First-principles data

## Zn<sub>3</sub>MgS<sub>3</sub>Se in R3m, rhombohedral, In at the Zn position (next to 4 S), 1-in-12 replacement
PET-OMat-S+D3(BJ) (machine-learned potential) results
substitution energy E<sub>sub</sub>: 1.11 eV

## Ta<sub>2</sub>Hf<sub>3</sub>S<sub>6</sub>Se<sub>4</sub> in P3m1, trigonal, As at the Se position (site 4 of 4), 1-in-12 replacement
rev-vdW-DF2 results
remark: doubtful: it includes the strain energy of another functional's geometry
substitution energy E<sub>sub</sub>: 2.00 eV

## AlIn<sub>4</sub>N<sub>2</sub>Sb<sub>3</sub> in Cm, monoclinic, Te at the Sb position (next to 4 In), 1-in-9 replacement
DFT-PBE results
substitution energy E<sub>sub</sub>: -0.59 eV

## ZnCd<sub>5</sub>SeTe<sub>5</sub> in P3m1, trigonal, Sb at the Te position (site 4 of 5), 1-in-15 replacement
DFT-r2SCAN results
substitution energy E<sub>sub</sub>: 1.72 eV